First-principles data

formula	space group	functional	result
C15 TaV2	-	the Boltzmann equation for a metal (on r²SCAN's electron-phonon coupling, with PBEsol's spin-orbit correction)	electron MFP at 300 K (r²SCAN, incl. SOC correction if any) 1.6 nm; r2SCAN electron-phonon resistivity at 300 K, SOC-corrected where applicable 98.39 uOhm cm; r2SCAN resistivity of a square wire of width 8 nm at 300 K, including any spin-orbit correction 114.2 uOhm cm; Drude momentum relaxation time of electrons at 300 K in r2SCAN, with any spin-orbit coupling correction included 5.6 fs; maximum-to-minimum directional resistivity ratio from r2SCAN with any spin-orbit coupling correction 1.00; lowest principal value of ρ_e-ph at 300 K from r2SCAN with any correction for spin-orbit interaction 98.39 uOhm cm
Zr8C3O2	C2/m	phonons alone in r²SCAN, at 300 K	electron MFP at 300 K (r²SCAN, incl. SOC correction if any) 2.9 nm; intrinsic (phonon-limited) resistivity ρ at 300 K 91.08 uOhm cm
LaPd5	P6/mmm	phonons alone in r²SCAN, at 300 K	electron MFP at 300 K (r²SCAN, incl. SOC correction if any) 3.4 nm; r2SCAN electron-phonon resistivity at 300 K, SOC-corrected where applicable 47.76 uOhm cm
TaNi6In	P4/mmm	the Boltzmann equation for a metal (on r²SCAN's electron-phonon coupling, with PBEsol's spin-orbit correction)	electron MFP at 300 K (r²SCAN, incl. SOC correction if any) 33.8 nm; r2SCAN electron-phonon resistivity at 300 K, SOC-corrected where applicable 14.47 uOhm cm; r2SCAN resistivity of a square wire of width 8 nm at 300 K, including any spin-orbit correction 54.7 uOhm cm; Drude relaxation time at 300 K 66.5 fs; maximum-to-minimum directional resistivity ratio from r2SCAN with any spin-orbit coupling correction 1.18; lowest principal value of ρ_e-ph at 300 K from r2SCAN with any correction for spin-orbit interaction 13.73 uOhm cm
LaNbSi	P4/nmm	phonons alone in r²SCAN, at 300 K	electron MFP at 300 K (r²SCAN, incl. SOC correction if any) 5.0 nm; r2SCAN electron-phonon resistivity at 300 K, SOC-corrected where applicable 53.70 uOhm cm
Th2C2As	C2/c	the Boltzmann equation for a metal (on r²SCAN's electron-phonon coupling, with PBEsol's spin-orbit correction)	electron MFP at 300 K (r²SCAN, incl. SOC correction if any) 7.6 nm; r2SCAN electron-phonon resistivity at 300 K, SOC-corrected where applicable 53.66 uOhm cm; r2SCAN resistivity of a square wire of width 8 nm at 300 K, including any spin-orbit correction 38.6 uOhm cm; Drude momentum relaxation time of electrons at 300 K in r2SCAN, with any spin-orbit coupling correction included 10.9 fs; maximum-to-minimum directional resistivity ratio from r2SCAN with any spin-orbit coupling correction 15.88; lowest principal value of ρ_e-ph at 300 K from r2SCAN with any correction for spin-orbit interaction 24.71 uOhm cm
Zr2MoSi2	P4/mbm	phonons alone in r²SCAN, at 300 K	electron MFP at 300 K (r²SCAN, incl. SOC correction if any) 9.0 nm; r2SCAN electron-phonon resistivity at 300 K, SOC-corrected where applicable 42.74 uOhm cm
Ti3CuO	Cmcm	phonons alone in r²SCAN, at 300 K	electron MFP at 300 K (r²SCAN, incl. SOC correction if any) 2.0 nm; intrinsic (phonon-limited) resistivity ρ at 300 K 88.69 uOhm cm